{"compound": "SbScSr", "space_group": "P4/nmm", "system": "(1 0 0) slab, 9.0 Å film", "method": "MGGAC", "electron affinity [eV]": 3.39}